Ni₃CoSi₄ in R3 was studied in r2SCAN, where its formation enthalpy equals -0.42 eV atom⁻¹.
Ga₄SbP₃ in P4̄3m was studied in PBE, where its formation enthalpy equals -0.30 eV atom⁻¹.
Within LDA, GeSi₄C₅ in R3m (remark: doubtful: it includes the strain energy of another functional's geometry) is found to have a formation enthalpy of 0.53 eV atom⁻¹.
Within SCAN, Sn₂CuSbCl₈ in P4mm (remark: doubtful: it includes the strain energy of another functional's geometry) is found to have a formation enthalpy of -0.74 eV atom⁻¹.